DFT results

* SiCl2 adsorbed on Ni/Si-terminated NiSi(111): rev-vdW-DF2 zero-point energy change on adsorption 0.05 eV, net Bader charge on the adsorbate -0.17 e, work function change on adsorption (one adsorbate per 1.16 nm²) 0.27 eV, highest harmonic wavenumber of the adsorbate 510 cm-1
* gas-phase dissociation tBuOH → CH3C(CH2)(CH3)OH + H, parent molecule: tert-butanol: CCSD(T)//ωB97X-D3(BJ) (remark: not checked against measurements) bond dissociation energy at 0 K 4.35 eV
* gas-phase dissociation SbH2Me → SbH2 + CH3: CCSD(T)//ωB97X-D3(BJ) (remark: not checked against measurements) bond dissociation energy at 0 K 2.36 eV
* unmodified β-Ga2O3(010) surface, reaction Ga* + 3 HCOOH(g) → Ga vacancy holding 3 H + Ga(HCOO)3(g) at a top Ga atom (originally bonded to 3 O), 1.37 nm² cell: HSE06-D3(BJ)//r2SCAN+rVV10 (remark: r2SCAN+rVV10 missed its lab check on which materials etch; the surface is metastable, as it has a lower form) overall reaction energy per atom removed -3.23 eV